Crystal	Symmetry	System	experiment	Method	Remark	Highest-frequency Γ mode without LO–TO splitting [cm-1]
SnFeTi	P6$_{3}$/mmc	-	-	PET-OMat-S (machine-learned potential)	without LO-TO splitting	274
ZrPt6Al	P4/mmm	-	-	EAM (force field)	without LO-TO splitting	258
Al$_{2}$Fe$_{3}$Ti	P4/mmm	-	-	PET-OMat-S (machine-learned potential)	without LO-TO splitting	337
HgAg$_{2}$Br$_{2}$I$_{2}$	P1	-	-	GFN1-xTB (tight binding)	without LO-TO splitting	161
Ta$_{6}$ON$_{5}$	I4/mmm	-	-	PBEsol	without LO-TO splitting	701
BaPbSc4O8	F-43m	-	-	SevenNet-0 (machine-learned potential)	without LO-TO splitting	613
AlCuPt	Imma	-	-	MACE-MPA-0 (machine-learned potential)	without LO-TO splitting	427
Sn$_{5}$InAg	P4/mmm	-	-	PET-MAD-S 1.6 (machine-learned potential)	without LO-TO splitting	115
SnCo$_{2}$Ti	P4/mmm	+1% biaxial strain parallel to (001), zero out-of-plane strain	-	r2SCAN	without LO-TO splitting	305
SnAgAu$_{2}$	P4/mmm	-	-	HSE06	without LO-TO splitting	135
NiPtMoV	Pmmm	-	-	MACE-MPA-0 (machine-learned potential)	without LO-TO splitting	215
H$_{8}$Co$_{3}$P$_{2}$O$_{12}$	P2$_{1}$/c	-	-	CHGNet 0.3.0 (machine-learned potential)	without LO-TO splitting	2995
Os2Al3Ga	C2	-	-	PET-OMat-S (machine-learned potential)	without LO-TO splitting	442
CuGeF4	C2/c	-	-	PET-OMat-S (machine-learned potential)	without LO-TO splitting	480
hcp magnesium	P6$_{3}$/mmc	(0001)-plane biaxial strain: +1%	unstrained Mg (hcp, P63/mmc): highest zone-centre phonon = 7.23 THz (290 K, Γ3+ mode, from force-constant fit to measured phonon data)	LDA	doubtful: the k-mesh, or the interpolation on it, may be too coarse; without LO-TO splitting	258
MoSc$_{6}$O$_{12}$	R$\bar{3}$	-	-	PBEsol	without LO-TO splitting	789
TiSn$_{4}$SSe$_{9}$	P3m1	-	-	rVV10	without LO-TO splitting	260
oxammite (C$_{2}$H$_{10}$N$_{2}$O$_{5}$)	-	8 GPa	-	PET-MAD-S 1.6+D3(BJ) (machine-learned potential)	without LO-TO splitting	3311
TcCsBr$_{6}$	R$\bar{3}$m	-	-	LDA	without LO-TO splitting	245
Bi$_{2}$NiRuHf$_{2}$	I$\bar{4}$2d	-	-	PBEsol	without LO-TO splitting	218
Y$_{6}$C$_{2}$N	C2/m	-	-	SevenNet-l3i5 (machine-learned potential)	without LO-TO splitting	420
Zn$_{2}$Cd$_{4}$S$_{3}$Se$_{3}$	C2/m	-	-	SevenNet-l3i5 (machine-learned potential)	without LO-TO splitting	243
Ga$_{2}$MoSbO$_{8}$	Cmmm	-	-	PET-OMat-S (machine-learned potential)	not the ground state; without LO-TO splitting	745
CdInBiTe	R3m	-	-	PBEsol	without LO-TO splitting	150